Relaxed structures from a DFT study of N on O's site near the interface of amorphous Al2O3 on amorphous InGa3Zn2O8

They can include metastable forms and reference structures, such as a clean host or a free molecule. Learned potentials proposed many of the starting structures, and made any amorphous part.

A periodic cell (Al104Ga60In20NO315Zn40, charge +2, net moment 1 μB), relaxed in HSE06:
540
Lattice="11 11 0 -11 11 0 0 0 25.3497" pbc="T T T"
Ga -2.589 14.847 0.141
Ga -2.618 3.905 0.219
O 7.842 9.34 0.237
O -3.12 9.358 0.223
O 0.321 9.849 0.271
O 0.289 20.898 0.273
In 2.541 3.865 0.37
In 2.574 14.87 0.377
O 5.576 7.141 0.649
Zn 7.41 11.266 0.642
O -5.343 7.186 0.748
Zn -3.421 11.319 0.703
Zn 3.625 11.634 0.682
Zn -7.394 11.69 0.678
Ga -1.396 9.059 0.902
Ga -5.348 16.231 0.925
Ga 5.568 16.229 0.938
Ga -1.414 20.087 0.906
Ga 3.506 7.298 1.038
Ga 3.437 18.308 0.962
O -2.044 5.467 1.15
O -2.038 16.404 1.089
O 3.709 16.449 1.099
In -0.018 6.17 1.238
O 1.563 7.666 1.216
O -5.162 14.202 1.187
O 5.801 14.163 1.193
In -0.019 17.164 1.192
O 1.515 18.694 1.155
O 3.741 5.348 1.326
O -1.909 13.738 1.465
O -1.996 2.848 1.608
Zn 0.045 13.839 1.581
O 0.362 1.004 1.73
Zn -0.054 2.89 1.665
O 0.431 11.947 1.679
O -7.978 13.336 1.709
O 2.987 13.278 1.67
O 3.359 10.046 1.757
O -7.729 10.168 1.785
Zn 1.501 9.645 1.872
Zn -9.553 9.655 1.878
O -1.987 10.501 2.132
O 8.992 10.521 2.145
O 6.267 11.337 2.219
O -4.645 11.425 2.228
O -1.115 7.781 2.318
O 0.74 15.466 2.329
O -1.117 18.775 2.287
O 0.739 4.494 2.381
Ga 6.051 13.092 2.623
Ga -4.904 13.168 2.647
O -7.08 7.816 2.719
Zn -2.675 17.395 2.665
O -5.003 5.496 2.782
Zn -2.695 6.402 2.761
O 4.006 7.738 2.83
O -4.979 16.482 2.804
Ga -0.637 11.34 3.042
O -3.745 7.984 3.13
O 7.271 7.958 3.084
Ga 10.303 11.387 3.109
Zn -2.143 14.604 3.1
Zn -2.323 3.686 3.264
Zn 4.324 4.616 3.257
Ga -5.396 7.285 3.26
In 7.326 9.975 3.443
Ga 5.68 7.218 3.472
Ga -7.164 9.905 3.485
Ga 3.931 9.879 3.479
In -3.715 9.989 3.451
Ga -8.143 13.02 3.488
Ga 2.835 13.019 3.459
O 0.428 9.812 3.581
O 0.374 20.831 3.573
O 7.29 13.454 3.937
O -3.642 13.573 3.935
O 4.652 13.557 3.863
O -6.32 13.677 3.853
Zn 4.765 15.593 3.904
O 0.954 17.746 3.881
Ga -0.307 19.075 3.936
O 0.924 6.734 3.951
Ga -0.314 8.093 3.955
Ga 1.226 4.843 4.122
O 2.917 11.347 4.121
Ga 1.222 15.849 4.062
O -2.046 16.184 4.098
O -8.12 11.389 4.206
O -0.966 12.764 4.171
O -0.976 1.799 4.311
O -2.285 5.24 4.311
Zn 2.741 7.204 4.3
Zn 2.817 18.131 4.265
O 5.487 9.727 4.419
O -5.583 9.76 4.388
O 1.814 3.016 4.584
O 1.72 13.923 4.578
O 3.155 5.282 4.676
O 3.07 16.183 4.65
O -8.071 8.923 4.987
O -2.441 10.645 4.978
O 8.569 10.661 4.989
O -5.926 7.207 5.096
O 3.051 8.916 5.067
Zn -9.435 10.335 5.113
Zn 1.66 10.322 5.107
Ga -2.662 12.489 5.117
Ga 8.3 12.514 5.206
O 5.361 7.227 5.319
O -0.982 8.032 5.631
Ga 5.462 13.484 5.572
Ga -5.462 13.675 5.556
O 5.9 15.284 5.626
O -1.004 19.021 5.606
Zn -0.124 13.782 5.708
O -4.917 15.412 5.727
O 0.497 15.703 5.804
Zn -0.332 2.908 5.898
O 0.535 4.694 5.875
In -2.9 15.732 5.9
Ga -6.426 8.831 5.951
Ga 4.719 8.848 6.021
Zn 4.693 5.692 6.144
O 6.635 12.201 6.127
O -4.355 12.279 6.078
In -3.196 4.988 6.201
O -2.064 13.752 6.402
Zn 4.817 16.89 6.419
O -2.255 2.861 6.5
In 2.43 14.931 6.514
In 2.403 3.82 6.562
Zn -0.257 6.36 6.612
Zn -0.289 17.353 6.566
In -1.962 9.514 6.713
In 9.085 9.563 6.715
O 0.63 10.346 6.681
O 4.015 13.477 6.731
O 0.526 21.298 6.685
O -6.891 13.58 6.762
O -6.534 10.455 6.935
O 4.565 10.463 7.001
O -3.988 9.218 7.202
Ga -4.775 10.868 7.218
O 7.059 9.197 7.347
O -1.963 16.769 7.337
O 1.36 7.126 7.403
Ga 6.333 10.881 7.393
O 0.954 2.464 7.466
O -1.819 5.726 7.468
O 0.961 13.532 7.455
O 1.276 18.06 7.495
O 3.637 5.223 7.704
O -4.7 6.05 7.665
Ga 0.84 8.807 7.74
Zn 1.468 11.678 7.749
O 3.621 16.128 7.734
O -6.818 8.063 7.754
O 4.341 8.065 7.849
Zn -9.518 11.569 7.792
Ga 0.825 19.76 7.773
O -2.029 11.171 8.099
O 8.804 11.271 8.116
O -4.27 14.564 8.205
O -0.888 8.778 8.435
Ga 4.406 12.964 8.443
In -2.832 13.056 8.364
Ga -6.493 12.949 8.45
In 8.027 13.256 8.494
O -0.918 19.831 8.461
Ga -7.154 9.814 8.641
Ga 3.841 9.887 8.661
O -4.864 12.082 8.674
O 6.093 12.221 8.708
Zn 2.843 17.715 8.716
Zn 2.774 6.963 8.769
In -4.87 7.854 8.795
O 2.064 9.453 8.918
O -8.992 9.601 8.852
O -7.824 11.781 8.869
O 3.113 11.753 8.858
N -4.223 15.705 8.883
Ga 5.413 15.864 8.948
In 6.093 8.055 9.032
O -3.913 4.018 9.062
Ga 4.885 4.951 9.09
Ga 0.348 2.753 9.235
Zn -2.262 5.149 9.24
Ga 0.302 13.816 9.2
Zn -2.261 16.257 9.163
O -1.459 14.302 9.442
O -1.366 3.245 9.54
O 4.43 14.332 9.65
O 0.235 0.892 9.702
O -5.603 9.664 9.675
O 0.239 11.942 9.696
O -6.62 14.289 9.726
O 5.372 9.849 9.764
Ga -1.378 10.949 9.85
Ga 9.558 11.004 9.822
O 1.575 3.977 9.869
Ga -1.517 7.922 9.921
O 1.544 15 9.857
O -3.27 18.34 9.936
Ga -1.541 18.972 9.942
O -6.184 6.323 9.97
O 4.644 6.513 10.025
O -3.249 7.377 9.973
O -1.014 6.237 10.4
Zn -9.066 11.08 10.357
Zn 1.906 11.085 10.361
O -1.018 17.275 10.361
Zn -4.744 11.213 10.538
O -2.777 12.046 10.52
Zn 6.272 11.399 10.612
O 8.194 12.082 10.587
O 2.014 17.947 10.609
O 1.957 6.973 10.66
Ga 3.028 14.38 10.84
Ga 2.973 3.323 10.924
O -1.176 9.478 10.993
O -1.261 20.52 10.996
In 0.654 5.42 11.234
In 0.661 16.44 11.199
O -8.056 9.797 11.322
O 2.917 9.828 11.359
O -8.606 12.715 11.547
O 2.41 12.766 11.504
In -1.85 2.638 11.718
Zn -3.153 6.338 11.746
In -1.873 13.6 11.692
Zn -3.163 17.314 11.772
Ga 4.449 17.371 11.784
Ga 4.387 6.414 11.873
Ga 2.134 8.317 11.936
Ga 2.173 19.28 11.897
O -0.081 14.584 12.041
O 3.553 15.68 12.048
O -0.033 3.576 12.09
O 3.559 4.68 12.055
O -5.689 12 12.058
O 5.283 12.085 12.12
O -2.874 15.442 12.12
O -2.828 4.474 12.157
O -4.921 6.917 12.424
O 6.061 6.961 12.383
Zn -7.307 11.086 12.55
Zn 3.673 11.15 12.552
O -0.721 1.058 12.826
O -0.713 12.061 12.799
Ga 1.068 12.519 12.808
Ga 1.061 1.473 12.856
Ga -1.151 9.113 12.872
O -2.521 18.868 12.937
Ga -1.156 20.125 12.862
O 3.443 7.51 13.028
O -2.51 7.871 12.961
O 0.601 8.339 13.046
O 3.483 18.475 12.97
O 0.601 19.327 12.984
O 0.668 5.657 13.332
O 0.632 16.658 13.292
Ga -4.82 12.831 13.415
O -9.015 11.013 13.536
O 1.972 11.064 13.536
Ga 6.187 12.888 13.464
Ga -4.261 8.249 13.561
Ga 6.734 8.266 13.561
O -2.976 13.092 13.6
O 8.032 13.117 13.633
O -5.016 14.643 13.686
O 5.999 14.693 13.727
Zn 4.121 4.126 13.795
O -4.444 10.044 13.799
O 6.559 10.056 13.801
Al -3.194 15.082 13.83
Al 0.121 15.069 13.822
Zn 4.118 15.144 13.779
Al -3.17 4.116 13.852
Al 0.157 4.067 13.871
O 1.374 2.78 14.042
O 1.352 13.811 14.02
Al 0.708 7.07 14.322
Al 0.704 18.072 14.279
O -1.284 10.038 14.453
O 9.714 10.029 14.452
O -1.465 4.027 14.607
Ga -1.556 11.947 14.581
Ga 9.436 11.951 14.595
O -1.486 15.02 14.58
O -3.487 5.624 14.817
Al -7.246 7.504 14.82
O -3.504 16.615 14.778
Al 3.74 7.521 14.881
O 4.212 5.718 15.015
O 4.214 16.716 15.021
O -5.215 7.619 15.108
O 5.785 7.622 15.1
O -7.584 9.299 15.103
O 3.402 9.325 15.118
O -5.477 12.355 15.127
Al -8.949 10.462 15.181
Al 2.036 10.487 15.173
O 5.527 12.373 15.157
O 2.099 6.82 15.315
Al -4.51 10.842 15.34
Al 6.485 10.854 15.343
O 2.102 17.819 15.261
O -0.665 18.288 15.326
O -0.663 7.294 15.365
O 3.323 3.438 15.521
O 3.311 14.442 15.513
Al -5.112 5.799 15.639
Al -5.113 16.8 15.632
Al -2.225 17.498 15.733
Al 1.505 2.514 15.825
Al -2.224 6.511 15.773
Al 1.499 13.526 15.807
O -0.435 1.914 15.877
O 0.852 4.298 15.862
Al 2.549 5.135 15.867
O -2.919 11.387 15.916
O 8.081 11.385 15.922
O -0.436 12.917 15.856
O 0.835 15.303 15.869
Al 2.541 16.144 15.854
Al -1.024 9.012 15.962
Al -1.019 19.998 15.952
O 0.711 20.647 16.044
O -2.708 8.241 16.106
O 0.706 9.667 16.051
O -8.669 11.961 16.052
O 2.327 11.975 16.056
O -2.705 19.225 16.09
Al -6.172 13.702 16.175
Al 4.815 13.721 16.19
Al -1.145 3.57 16.389
Al -1.137 14.573 16.372
O -5.224 9.804 16.544
O 5.776 9.803 16.54
O -5.14 15.134 16.48
O 5.851 15.145 16.508
Al 6.634 8.221 16.748
Al -4.372 8.22 16.758
Al -6.885 9.347 16.751
Al 4.11 9.371 16.762
O -1.953 16.188 16.922
O -2.839 2.883 16.969
O -1.946 5.188 16.951
O -6.892 7.637 17.02
O 4.089 7.648 16.999
O -2.836 13.878 16.955
O -4.238 6.383 17.184
O -4.251 17.38 17.172
Al -3.619 4.432 17.374
Al -3.615 15.424 17.357
Al -2.944 12.22 17.483
Al 8.053 12.222 17.487
O 2.652 5.3 17.61
O -8.049 10.198 17.633
O 2.649 16.309 17.596
O 2.95 10.214 17.652
O -6.602 12.947 17.667
O 4.39 12.965 17.682
O 1.636 2.577 17.768
Al 1.202 9.635 17.781
O 1.627 13.582 17.77
Al 1.204 20.623 17.777
Al -8.228 12.03 17.914
Al 2.766 12.045 17.919
Al 2.93 6.975 18.144
O -0.722 9.131 18.116
O -0.719 20.125 18.108
O -0.576 3.483 18.197
O 1.483 7.97 18.243
O -0.589 14.482 18.19
Al 2.941 17.972 18.152
O 1.488 18.961 18.244
O -4.365 11.621 18.341
O 6.628 11.623 18.336
Al 1.287 15.345 18.339
Al 1.281 4.339 18.353
Al 0.026 1.815 18.535
O -4.064 8.537 18.484
O 6.936 8.535 18.474
O -1.539 11.832 18.485
O 9.464 11.833 18.48
Al 0.021 12.821 18.542
O 0.223 5.74 18.609
O -10.007 11.22 18.581
O 0.988 11.228 18.589
O 0.22 16.736 18.599
Al -3.651 6.839 18.945
Al -1.436 16.064 18.946
Al -3.652 17.835 18.933
Al -1.437 5.07 18.956
Al -0.155 7.447 18.965
Al -0.154 18.441 18.962
O -3.394 4.789 19.094
O -1.906 6.873 19.088
O -3.397 15.787 19.076
O -1.908 17.866 19.078
Al -5.769 12.552 19.21
Al 5.233 12.559 19.218
Al -1.441 10.267 19.348
Al 9.569 10.267 19.34
Al -4.522 10.066 19.396
Al 6.479 10.065 19.394
O -6.18 9.361 19.644
O 4.817 9.359 19.637
O -7.508 11.935 19.668
O 3.494 11.941 19.675
O 3.561 6.801 19.763
O 3.57 17.795 19.77
O 1.989 4.244 20.069
O -4.934 6.442 20.106
O 6.063 6.442 20.095
O -4.94 13.908 20.124
O 6.064 13.913 20.14
O 2.013 15.248 20.052
O 0.585 1.905 20.246
O -2.933 10.088 20.229
O 8.074 10.09 20.214
O 0.581 12.907 20.255
Al -9.902 11.159 20.472
Al 1.088 11.157 20.479
Al -4.756 15.697 20.507
Al 6.253 15.702 20.53
Al -5.991 7.839 20.625
Al 5.009 7.838 20.625
O -8.794 9.745 20.594
O 2.2 9.742 20.594
O -5.192 11.463 20.628
O 5.824 11.464 20.625
O -1.117 4.703 20.68
O 0.282 7.5 20.686
Al -7.117 10.473 20.677
Al 3.874 10.469 20.664
O -1.111 15.693 20.667
O 0.278 18.5 20.681
Al 3.047 5.495 20.807
O -0.456 10.329 20.776
Al 3.053 16.5 20.821
O -0.452 21.339 20.77
Al 1.418 3.032 21.246
Al 1.442 14.037 21.224
O 4.47 4.595 21.374
O 4.475 15.603 21.406
Al 0.149 5.823 21.524
Al 1.832 8.142 21.525
Al -4.333 12.817 21.468
Al 6.685 12.815 21.474
Al 0.15 16.823 21.528
Al 1.829 19.149 21.523
O -4.653 8.597 21.606
O 6.353 8.612 21.585
O 1.905 6.245 21.914
O -7.304 8.196 21.876
O 3.692 8.19 21.879
Al -3.283 9.563 21.889
Al 7.724 9.575 21.873
O -2.652 13.322 21.947
O 1.906 17.261 21.912
O -3.712 4.874 22.041
O 8.357 13.343 21.975
O -3.706 15.859 22.007
Al -2.026 4.207 22.146
Al -2.03 15.182 22.11
O 2.798 13.429 22.244
O -9.884 11.409 22.271
O 1.11 11.391 22.281
O -8.209 13.451 22.264
O 0.524 3.981 22.393
O 0.564 15.005 22.363
O -6.98 10.928 22.488
O 4.025 10.921 22.468
Al -0.262 10.15 22.584
Al -6.762 14.393 22.648
Al 4.247 14.363 22.645
Al -0.265 21.182 22.582
O -1.792 9.037 22.712
O -1.795 20.058 22.709
O -1.098 6.014 22.781
O -5.282 13.447 22.839
O 5.73 13.423 22.845
O -1.112 17.022 22.767
O -3.785 11.085 22.854
O 7.223 11.088 22.851
O 0.934 8.807 23.044
Al -8.413 11.82 23.04
Al 2.593 11.803 23.029
O 0.919 19.834 23.03
Al -4.33 5.767 23.445
O 5.11 6.375 23.393
Al -2.448 12.339 23.436
Al -4.317 16.761 23.403
O -5.893 6.41 23.472
Al -1.648 7.458 23.542
Al -6.689 7.928 23.474
Al 4.299 7.881 23.474
Al -5.516 10.808 23.521
Al 5.486 10.788 23.491
Al 8.548 12.359 23.462
Al -1.653 18.47 23.524
O -1.654 3.759 23.945
O -0.952 11.446 23.871
O 10.053 11.482 23.872
O -1.622 14.711 23.879
O -3.317 7.106 24.034
Al 0.138 14.94 24.025
O -3.328 18.107 24.017
Al 0.106 3.985 24.061
O 5.457 9.129 24.127
O -5.522 9.151 24.151
O 4.139 14.447 24.406
O -6.86 14.513 24.416
O -8.02 8.038 24.632
O 2.991 7.932 24.662
O 2.213 11.494 24.686
O -8.827 11.575 24.7
Al -5.211 13.589 24.748
O -4.285 4.579 24.83
Al 1.167 8.341 24.78
O -3.401 12.911 24.832
Al 5.791 13.571 24.76
O -4.262 15.569 24.785
Al 1.139 19.395 24.765
O 5.236 11.816 24.915
O -5.809 11.867 24.908
O 7.604 12.907 24.866
O 1.01 5.155 25.019
O -0.628 7.673 24.989
Al 6.648 8.172 25.026
O 0.644 13.554 25
O 0.994 16.114 25.004
O -0.652 18.706 24.973
O 0.6 2.616 25.076
Al -4.331 8.184 25.052
Al 0.457 0.759 25.216
Al 0.494 11.705 25.174
